Simulation summary

According to r²SCAN molecular dynamics, the recoil ejection of I from the surface of H-passivated Si(100)-2×1 (one H on every dimer atom) after H-to-I exchange at an areal density of 3.4 nm⁻² (kick along the outward normal to the I atom, which has 1 I-Si bond to the surface and is outermost, 1.18 nm² cell at 0 K, one trajectory after a recoil of 4.355 eV) has a strongest attractive force pulling the iodine atom back towards the surface of 2.00 eV/Å, a vertical rise Δz of I at maximum force of 0.91 Å, a trajectory angle to the surface normal upon detachment of the iodine of 23 deg, a lateral kinetic energy of the I atom as it clears the surface of 0.10 eV, a kinetic energy in the slab upon escape of the iodine atom of 0.51 eV and a maximum substrate atom displacement at the moment of I escape of 0.27 Å.